formula, system, method, remark, energy relative to the polar Pca21 phase [meV per formula unit]
monoclinic (P21/c) Hf0.5Zr0.5O2 with Pb on 3.12% of the cation sites and compensating vacancies on 1.56% of the O sites, "stress-free, one quasi-random Zr16Hf15PbO63 cell", LDA, not checked against measurements, -29.2
"(Y, Ce)-codoped ZrO₂ in the antipolar Pbca structure (6.25% and 3.12% cation substitution, respectively, with compensating vacancies at 1.56% of O sites)", "relaxed lattice parameters and positions (zero stress), one Zr₂₉Y₂CeO₆₃ SQS, no configurational averaging", PBEsol, not checked against measurements, -4.4
"HfO₂ in the tetragonal P42/nmc structure with Sm replacing 18.8% of the cations, charge-balanced by vacancies on 4.69% of the O sites", "relaxed lattice parameters and positions (zero stress), one Hf₂₆Sm₆O₆₁ SQS, no configurational averaging", LDA, "the same calculation in r2SCAN+rVV10 missed its lab check; the polar phase is strongly distorted; the tetragonal cell is distorted, and is tetragonal only on average; nearer to cubic than to tetragonal", -73.2
P21/c monoclinic ZrO₂ with 6.25% Y and 6.25% Gd cation-site substitution and 3.12% compensating O-site vacancies, "relaxed lattice parameters and positions (zero stress), one Zr₂₈Y₂Gd₂O₆₂ SQS, no configurational averaging", r2SCAN, not checked against measurements; a more distorted form of the stress-free polar phase is lower, -40.7
"P21/c-phase ZrO₂ doped with scandium (6.25% of cations), with oxygen vacancies on 1.56% of oxygen sites for charge compensation and on another 1.56% without compensation", "relaxed lattice parameters and positions (zero stress), one Zr₃₀Sc₂O₆₂ SQS, no configurational averaging", HSE06 on r2SCAN+rVV10 geometries, not checked against measurements, -56.1
P21/c monoclinic Hf₀.₅Zr₀.₅O₂ with 6.25% Al and 6.25% Sc cation-site substitution and 3.12% compensating O-site vacancies, "relaxed lattice parameters and positions (zero stress), one Hf₁₄Zr₁₄Al₂Sc₂O₆₂ SQS, no configurational averaging", r2SCAN, not checked against measurements; a more distorted form of the stress-free polar phase is lower, -54.5
tetragonal (P42/nmc) HfO2 with Si on 6.25% of the cation sites, "stress-free, one quasi-random Hf30Si2O64 cell", r2SCAN+rVV10, "this method missed its lab check; the tetragonal cell is distorted, and is tetragonal only on average", -13.3
tetragonal (P42/nmc) ZrO2 with Cr on 12.5% of the cation sites and compensating vacancies on 3.12% of the O sites, "stress-free, one quasi-random Zr28Cr4O62 cell", r2SCAN, "the same calculation in r2SCAN+rVV10 missed its lab check; the tetragonal cell is distorted, and is tetragonal only on average", -16.1
antipolar Pbca-ZrO₂ with 12.5% of the host cations replaced by lutetium and 12.5% by niobium, "relaxed lattice parameters and positions (zero stress), one Zr₂₄Lu₄Nb₄O₆₄ SQS, no configurational averaging", LDA, not checked against measurements, -13.2
antipolar orthorhombic (Pbca) Hf0.5Zr0.5O2 with S on 3.12% of the anion sites, "relaxed lattice parameters and positions (zero stress), one Hf₁₆Zr₁₆O₆₂S₂ SQS, no configurational averaging", LDA, not checked against measurements, -21.6
nonpolar orthorhombic Pbcn HfO₂ co-doped with 12.5 cat.% Al and 6.25 cat.% Ti and charge-compensated by vacancies on 3.12% of the oxygen sites, "relaxed lattice parameters and positions (zero stress), one Hf₂₆Al₄Ti₂O₆₂ SQS, no configurational averaging", HSE06 on r2SCAN+rVV10 geometries, not checked against measurements; the polar phase is strongly distorted, -34.1
"(La, Al)-codoped HfO₂ in the antipolar Pbca structure (6.25% and 6.25% cation substitution, respectively, with compensating vacancies at 3.12% of O sites)", "relaxed lattice parameters and positions (zero stress), one Hf₂₈La₂Al₂O₆₂ SQS, no configurational averaging", HSE06 on r2SCAN+rVV10 geometries, not checked against measurements; the polar phase is strongly distorted, 0.2